crystal	symmetry	theory	remark	result
GaAlP2	Pmc2_1, No. 26	MS1	-	volume per atom 21 Å3/atom
LaFe2Ge2	I4/mmm, No. 139	GAM	without LO-TO splitting	highest optical phonon frequency at Γ 314 cm^-1